arsenic dangling bond with two Ga and one In back-bond neighbors near the interface between Al2O3 and In0.5Ga0.5As(110), 1.0 Å into the In0.5Ga0.5As from interface 1, the upper (110) face of In0.5Ga0.5As against Al2O3, total charge 0, reaction: As• + H2O → As-OH + H by r2SCAN+rVV10 (remark: one path at one site in one model; the released atom ends up bonded, not free; an end point may not be fully relaxed; not checked against measurements) -> energy of the final state relative to the neutral dangling bond alone and H2O in the gas 0.78 eV